At the r2SCAN meta-GGA level, KGa3 (I-4m2) (gap: HSE06, wavelength: 1550, thickness: 500) shows a computed Kane parameter Ep for the transition across the lowest direct bandgap of 0.28 eV.

According to r²SCAN+D4, GaTeCl (Pca21) has a computed Kane parameter Ep for the transition across the lowest direct bandgap of 0.59 eV.

At the r2SCAN meta-GGA level, niobium dioxyfluoride (Imma) shows a computed Kane parameter Ep for the transition across the lowest direct bandgap of 0.00 eV.

According to r²SCAN+rVV10, germanium selenide (Cmc21) has a computed Kane parameter Ep for the transition across the lowest direct bandgap of 1.33 eV.

At the r²SCAN+rVV10 level, KMgSiP2 (C2/m) shows a computed Kane parameter Ep for the transition across the lowest direct bandgap of 0.10 eV and a computed absorption onset relative to the band gap of 0.54 eV.

According to r²SCAN+rVV10, CsRbS (Pnma) (gap: HSE06, wavelength: 589, thickness: 500) has a computed Kane parameter Ep for the transition across the lowest direct bandgap of 0.00 eV.

At the r²SCAN+rVV10 level, thorium tritelluride (P21/m) shows a computed Kane parameter Ep for the transition across the lowest direct bandgap of 0.00 eV.

At the r2SCAN meta-GGA level, calcium orthostannate (Pbam) (gap: HSE06, wavelength: 589, thickness: 500) shows a computed Kane parameter Ep for the transition across the lowest direct bandgap of 0.00 eV.

According to r²SCAN+rVV10, In2ZrBr6 (P4/mnc) has a computed Kane parameter Ep for the transition across the lowest direct bandgap of 0.19 eV.

At the r2SCAN meta-GGA level, Na7SbS6 (R3) (gap: HSE06, wavelength: 480, thickness: 500) shows a computed Kane parameter Ep for the transition across the lowest direct bandgap of 0.24 eV.

According to r²SCAN+rVV10, chalcopyrite lithium indium telluride has a computed Kane parameter Ep for the transition across the lowest direct bandgap of 2.78 eV and a computed absorption onset relative to the band gap of 0.09 eV.

At the r²SCAN+D4 level, ThTe2BrCl (P-1) shows a computed Kane parameter Ep for the transition across the lowest direct bandgap of 0.03 eV.

At the r2SCAN meta-GGA level, Ge3As2Te6 (R-3m) shows a computed Kane parameter Ep for the transition across the lowest direct bandgap of 6.75 eV and a computed absorption onset relative to the band gap of 0.17 eV.

At the r2SCAN meta-GGA level, Ga3Nb3Si2O13 (P-62m) shows a computed Kane parameter Ep for the transition across the lowest direct bandgap of 0.00 eV.

At the r²SCAN+rVV10 level, zinc-blende indium phosphide (F-43m) shows a computed Kane parameter Ep for the transition across the lowest direct bandgap of 13.37 eV.

According to r²SCAN+rVV10, technetium heptoxide (Pbca) has a computed Kane parameter Ep for the transition across the lowest direct bandgap of 0.77 eV.